Compound & Space group & Method & Length of lattice vector a [Å] & b-axis length [Å] & Lattice constant c [Å] & ρ [g/cm^3] & avg. NN distance r$_{NN}$ [Å] & Interaxial angle β in the conventional cell [°] \\
\hline
Ge3Si & Cm & PBEsol & 13.17 & 3.978 & 11.23 & 4.602 & 2.411 & 115.2 \\